Calculated properties

1. an isolated pair of neutral N and Cl atoms, lowest electronic state found, classical scattering by the repulsive part of the potential, Cl striking N at rest, by laboratory energy: scalar-relativistic r2SCAN (remark: not checked against measurements) cross-section for nuclear stopping at an energy of 353 eV 288 eV Å², cross-section for nuclear stopping at an energy of 1059 eV 491 eV Å², cross-section for nuclear stopping at an energy of 3531 eV 665 eV Å², cross-section for nuclear stopping at an energy of 10593 eV 781 eV Å²